The (101) surface of RhPd5 [P4/mmm] (10.6 Å film) was studied in SevenNet-0 (machine-learned potential), where its surface energy σ equals 1.43 J/m².
Within PET-MAD-S 1.6 (machine-learned potential), the (110) surface of BaAgAlH6 [F-43m] (10.8 Å film) is found to have a surface energy σ of 0.39 J/m².
The (110) surface of V4MoMn5 [P4/mmm] (4.0 Å film) was studied in r2SCAN, where its surface energy σ equals 3.18 J/m².
the (010) Na₂CrF₄ surface [P2₁/c] (9.4 Å film) was studied in r2SCAN, where its surface energy σ equals 0.47 J/m².
Within r2SCAN, the (112̄0) YZr₃C₂S₂ surface [P3m1] (6.9 Å film) is found to have a surface energy σ of 2.08 J/m².
Within PET-OMat-S (machine-learned potential), the (112̄0) La₂PTe surface [R3m] (8.5 Å film) is found to have a surface energy σ of 0.85 J/m².
Within MACE-MPA-0 (machine-learned potential), the (010) Co₂Ge₃ surface [C2/c] (9.9 Å film) is found to have a surface energy σ of 1.06 J/m².
Within HISS, the (100) surface of BaAg4Sb2 [P42/mnm] (4.2 Å film) (remark: doubtful: it includes the strain energy of another functional's geometry) is found to have a surface energy σ of 0.65 J/m².
Within r2SCAN, the (100) VNiGe surface [P2₁/m] (10.9 Å film) is found to have a surface energy σ of 1.74 J/m².
Within r²SCAN+SOC, the (010) LaRuSi₂ surface [P2₁/m] (6.1 Å film) (remark: doubtful: it includes the strain energy of another functional's geometry) is found to have a surface energy σ of 1.50 J/m².
Within PBEsol, the (010) Ba₃Sc₂Bi₄ surface [C2/m] (9.9 Å film) is found to have a surface energy σ of 0.68 J/m².
the (110) TiTa₂NbC₄ surface [P4/mmm] (4.4 Å film) was studied in r²SCAN+SOC (remark: doubtful: it includes the strain energy of another functional's geometry), where its surface energy σ equals 1.85 J/m².
Within PBEsol, the (010) surface of TiTaAl2C4 [C2/m] (7.7 Å film) is found to have a surface energy σ of 2.92 J/m².
the (101) Ti₄WGe₃ surface [I4/mcm] (4.5 Å film) was studied in r²SCAN+SOC (remark: doubtful: it includes the strain energy of another functional's geometry), where its surface energy σ equals 1.94 J/m².
the (100) Ba₈La surface [I4/mmm] (12.6 Å film) was studied in PBEsol, where its surface energy σ equals 0.45 J/m².
the (010) Ni₂AlP surface [P2₁/c] (8.2 Å film) was studied in HSE06 (remark: doubtful: it includes the strain energy of another functional's geometry), where its surface energy σ equals 1.58 J/m².
Within PBEsol, the (100) orthorhombic lanthanum disulfide surface (12.1 Å film) is found to have a surface energy σ of 1.06 J/m².
the (001) V₄SiSe₈ surface [F4̄3m] (14.9 Å film) was studied in PBEsol, where its surface energy σ equals 0.35 J/m².
The (101) surface of TaSn2 [I4/mcm] (8.6 Å film) was studied in r²SCAN+SOC, where its surface energy σ equals 1.07 J/m².
the (101̄0) ScCoGe surface [P6̄2m] (11.0 Å film) was studied in LDA (remark: doubtful: it includes the strain energy of another functional's geometry), where its surface energy σ equals 2.34 J/m².
the (101̄0) Zr₂V₃Pt surface [P6₃/mmc] (13.2 Å film) was studied in vdW-DF3-opt1 (remark: doubtful: it includes the strain energy of another functional's geometry), where its surface energy σ equals 2.58 J/m².
Within SevenNet-0 (machine-learned potential), the (100) surface of Co2Pd2Ni3 [Imm2] (6.4 Å film) is found to have a surface energy σ of 1.89 J/m².
the (100) D022 VPt₃ surface (5.8 Å film) was studied in LDA (remark: doubtful: it includes the strain energy of another functional's geometry), where its surface energy σ equals 2.86 J/m².
Within r2SCAN, the (101) Ti₄Pd surface [I4/mmm] (9.1 Å film) is found to have a surface energy σ of 2.03 J/m².